Calculated properties

Crystal	Symmetry	Case	Functional	Remark	Result
HfWSi	Pnma	Au substituting for Hf, 1 in 8	HISS	-	density of states within about 0.4 eV of the Fermi energy 0.240 states/eV per atom
GaPt12Sn3	P4/mmm	-	r2SCAN+rVV10+SOC	-	density of states within about 0.4 eV of the Fermi energy 0.367 states/eV per atom
N4NbTa2Zr	P4mm	-	r2SCAN	-	ΔEf -1.27 eV/atom
CoNa2O4Sr(100) surface	I-4	d_slab = 5.7 Å	r2SCAN	-	surface energy 0.76 J/m2
CrNiP	P-62m	arsenic substitutional on phosphorus (9-fold site), 1 out of 9	PBEsol+DMFT	-	largest screened d-shell local moment in the paramagnetic phase 2.546 μB; largest equal-time local magnetic moment of any d shell 3.071 μB
InIrO8Sc2	Cmmm	neutral indium antisite on the scandium site, supercell size: 24 atoms, reference: pure elements	r2SCAN	-	energy of formation 5.22 eV
Ir2TaZr	P4/mmm	cobalt substitutional on iridium, 1 out of 16	r2SCAN	-	energy of substitution 1.37 eV
Li2PdBr6	P-31m	neutral Br-on-Li antisite, 27-atom cell, from the pure elements	rVV10	doubtful	energy of formation 4.43 eV